NbC(100) [Fm-3m]/NaI(100) [Fm-3m] was studied in r2SCAN+rVV10 with HSE06 band edges (remark: this method failed a lab check: a barrier's change between two metals on one substrate), where its electron injection barrier equals 1.33 eV and its hole injection barrier equals 3.14 eV.
Within r2SCAN+rVV10 with HSE06 band edges, monolayer Sb2Te3 in contact with Cr(110) (remark: the sheet didn't stay whole; this method failed a lab check: a barrier's change between two contacts, against spectra) is found to have an electron injection barrier of -0.0712 eV and a hole injection barrier of 0.805 eV.
the Ta/InP(001) metal-semiconductor junction was studied in r2SCAN with HSE06 band edges (remark: this method failed a lab check: a barrier's change between two contacts on one III–V crystal; this method failed a lab check: a barrier's change between two nitrides or other such compounds on Si or Ge), where its electron injection barrier equals 0.347 eV and its hole injection barrier equals 0.989 eV.
Within r2SCAN+rVV10 with HSE06 band edges, monolayer SnS on Nb2CS2 (remark: this method failed a lab check: a barrier's change between two contacts, against spectra) is found to have an electron injection barrier of 1.86 eV and a hole injection barrier of 0.275 eV.
Within r2SCAN+rVV10 with HSE06 band edges, Au(111) [Fm-3m]/La2O2Se(01-11) [P-3m1] (remark: this method failed a lab check: a barrier's change between two metals on one substrate) is found to have an electron injection barrier of 1.93 eV and a hole injection barrier of 1.33 eV.
MoO2(101) [P4_2/mnm]/GaP(110) [F-43m] was studied in r2SCAN+rVV10 with HSE06 band edges (remark: this method failed a lab check: a barrier's change between two metals on one substrate), where its electron injection barrier equals 1.04 eV and its hole injection barrier equals 1.17 eV.
Within r2SCAN+rVV10 with HSE06 band edges, Im-3m W(100) on P63mc AlN(10-10), fit 2 (remark: this method failed a lab check: a barrier's change between two metals on one substrate) is found to have an electron injection barrier of 2.15 eV and a hole injection barrier of 3.49 eV.
P63/mmc C(0001) on P4/nmm LaSF(001) was studied in r2SCAN+rVV10 with HSE06 band edges (remark: this method failed a lab check: a barrier's change between two metals on one substrate), where its electron injection barrier equals 0.152 eV and its hole injection barrier equals 2.20 eV.
TbZn(110) [Pm-3m]/CaSe(100) [Fm-3m] was studied in r2SCAN+rVV10 with HSE06 band edges (remark: this method failed a lab check: a barrier's change between two metals on one substrate; 4f levels left out), where its electron injection barrier equals 0.384 eV and its hole injection barrier equals 2.46 eV.
Within r2SCAN+rVV10 with HSE06 band edges, Pbcn Mo2C(101) on R-3m BaSiF6(11-20) (remark: this method failed a lab check: a barrier's change between two metals on one substrate) is found to have an electron injection barrier of 3.64 eV and a hole injection barrier of 6.68 eV.
monolayer WS2 in contact with Re(10-10) was studied in r2SCAN+rVV10 with HSE06 band edges (remark: this method failed a lab check: a barrier's change between two contacts, against spectra), where its electron injection barrier equals 0.730 eV and its hole injection barrier equals 1.34 eV.
Within r2SCAN+rVV10 with HSE06 band edges, Ni(001) on MgO(001) is found to have an electron injection barrier of 3.33 eV.
Ti3AlC2(0001) [P6_3/mmc]/Si(100) [Fd-3m] was studied in r2SCAN+rVV10 with HSE06 band edges (remark: this method failed a lab check: a barrier's change between two metals on one substrate), where its electron injection barrier equals 0.519 eV and its hole injection barrier equals 0.597 eV.
Ir(111) [Fm-3m]/CuSbS2(001) [Pnma] was studied in r2SCAN+rVV10 with HSE06 band edges (remark: this method failed a lab check: a barrier's change between two metals on one substrate), where its electron injection barrier equals 0.613 eV and its hole injection barrier equals 1.03 eV.
Within r2SCAN+rVV10 with HSE06 band edges, Ir(111) [Fm-3m]/ZrO2(111) [Fm-3m] (remark: this method failed a lab check: a barrier's change between two metals on one substrate) is found to have an electron injection barrier of 2.17 eV and a hole injection barrier of 2.83 eV.
the Pd2Si/Ge(110) metal-semiconductor junction was studied in r2SCAN with HSE06 band edges, where its electron injection barrier equals 0.629 eV and its hole injection barrier equals 0.0233 eV.
Within r2SCAN+rVV10 with HSE06 band edges, Nb(110) on BaO(001) is found to have an electron injection barrier of -0.285 eV.
Within r2SCAN with HSE06 band edges, Sn on In2AsP(001) (remark: this method failed a lab check: a barrier's change between two contacts on one III–V crystal; this method failed a lab check: a barrier's change between two nitrides or other such compounds on Si or Ge) is found to have an electron injection barrier of -0.316 eV and a hole injection barrier of 1.07 eV.
Within r2SCAN+rVV10 with HSE06 band edges, monolayer α-In2Se3 (octahedral In down) in contact with Nb2CS2 (remark: this method failed a lab check: a barrier's change between two contacts, against spectra) is found to have an electron injection barrier of 0.400 eV and a hole injection barrier of 1.14 eV.
Within r2SCAN+rVV10 with HSE06 band edges, Cu(111) [Fm-3m]/MgCl2(0001) [P-3m1], coincidence cell 2 (remark: this method failed a lab check: a barrier's change between two metals on one substrate) is found to have an electron injection barrier of 2.53 eV and a hole injection barrier of 4.47 eV.
NiSb2(010) [Pnnm]/K3Sb(0001) [P6_3/mmc] was studied in r2SCAN+rVV10 with HSE06 band edges (remark: this method failed a lab check: a barrier's change between two metals on one substrate), where its electron injection barrier equals -0.206 eV and its hole injection barrier equals 1.07 eV.
P63/mcm Hf5Ge3(0001) on F-43m ZnSe(111)B, fit 3 was studied in r2SCAN+rVV10 with HSE06 band edges (remark: this method failed a lab check: a barrier's change between two metals on one substrate), where its electron injection barrier equals 0.853 eV and its hole injection barrier equals 1.49 eV.
the Na/BeTe(110) metal-semiconductor junction was studied in r2SCAN with HSE06 band edges (remark: this method failed a lab check: a barrier's change between two contacts on one III–V crystal; this method failed a lab check: a barrier's change between two nitrides or other such compounds on Si or Ge), where its electron injection barrier equals 0.419 eV and its hole injection barrier equals 1.99 eV.
YCu5(10-10) [P6/mmm]/AlGaN2(100) [Pmc2_1] [wurtzite (11-20)], coincidence cell 4 was studied in r2SCAN+rVV10 with HSE06 band edges (remark: this method failed a lab check: a barrier's change between two metals on one substrate), where its electron injection barrier equals 2.02 eV and its hole injection barrier equals 2.37 eV.